DFT results

DFT (PBEsol) predicts that the neutral carbon interstitial (Cᵢ) in ordered Hf₀.₅Zr₀.₅Zn (space group No. 123) (32-atom cell, μ_i = μ_i(pure element)) has an E_form of 0.19 eV.